Calculated properties

Calculations on a (1 1 0) slab of TiSnS$_2$Se$_2$ (Imm2) (film thickness 5.1 Å) with r2SCAN (remark: doubtful) yield a vacuum work function of 5.10 eV.
With WC, we obtain for Hf$_4$CrN$_3$ (P6$_3$/mmc) a mean density of states in a window of roughly ±0.4 eV centred on E$_F$ of 0.497 states/eV per atom, a spin polarisation near the Fermi level of 5.08 % and a highest spin magnetic moment among all atomic sites of 2.369 μ_B.
With WC, we obtain for VIr3 (Pm-3m) a mean density of states in a window of roughly ±0.4 eV centred on E$_F$ of 0.673 states/eV per atom.
Calculations on HfTi$_2$Fe$_3$Ir$_2$RhGa$_3$ (Cm) with MACE-MPA-0 (machine-learned potential) yield a modulus of rigidity (Hill average) of 82.03 GPa, a VRH Young's modulus of 214.8 GPa, a highest Γ-point phonon frequency of the simulation cell of 233.2 cm^-1, a ΔE$_{mix}$ vs. Imm2 HfTi$_2$Fe$_3$Rh$_3$Ga$_3$ and Imm2 HfTi$_2$Fe$_3$Ir$_3$Ga$_3$ of 0.813 meV atom⁻¹, a VRH Poisson's ratio of 0.309 and a longitudinal sound velocity v$_l$ (polycrystalline) of 5.132 km/s.
Calculations on a (0 1 0) slab of Ni$_2$Cu (C2/c) (film thickness 8.6 Å) with PBEsol yield a γ$_{surf}$ of 2.15 J/m^2.
With LDA, we obtain for ordered Zr$_{0.75}$Ti$_{0.25}$Se$_{0.25}$Te$_{1.75}$ (P3m1) a mean density of states in a window of roughly ±0.4 eV centred on E$_F$ of 0.475 states/eV per atom.
Calculations on a (1 0 0) slab of FePt$_2$Ni$_8$ (C2/m) (film thickness 18.5 Å) with PBEsol yield a mean nearest-neighbour (NN) spacing of 2.434 angstrom, a geometric slab thickness excluding atomic radii of 17.69 angstrom and a min. internuclear distance of 2.369 angstrom.
Calculations on a neutral tellurium-site vacancy (next to 1 Pt and 2 Sn) in Sn$_3$PtS$_6$Te$_2$ (Cm) (24-site supercell, all Δμ = 0 relative to the elemental phases) with BEEF-vdW yield a defect formation energy of 0.70 eV.
Calculations on a (1 0 0) slab of CaMgTaN$_3$ (P2$_1$/m) (film thickness 11.5 Å) with HSE06 yield a computed E$_g$ of 1.14 eV.
With MACE-MPA-0 (machine-learned potential), we obtain for ZrNbAlC (P$\bar{3}$m1) an elastic stiffness coefficient c$_{44}$ of 90.98 GPa, a VRH Poisson's ratio of 0.247, a longitudinal sound velocity v$_l$ (polycrystalline) of 6.559 km/s, an isotropic aggregate V$_S$ of 3.802 km/s and a Debye temperature Θ$_D$ from the average sound velocity of 499.2 K.
With optB86b-vdW, we obtain for a (101) thin film of W$_2$Mo (slab thickness ca. 12 Å, Miller indices {310} referred to the underlying cubic lattice) a computed E$_g$ of 0.00 eV.
Calculations on AgBO$_2$ (I$\bar{4}$2d) with SevenNet-l3i5 (machine-learned potential) yield an elastic stiffness coefficient c$_{44}$ of 84.79 GPa, a VRH Poisson's ratio of 0.337, a longitudinal sound velocity v$_l$ (polycrystalline) of 6.859 km/s, an isotropic aggregate V$_S$ of 3.401 km/s and a Debye temperature Θ$_D$ from the average sound velocity of 535.7 K.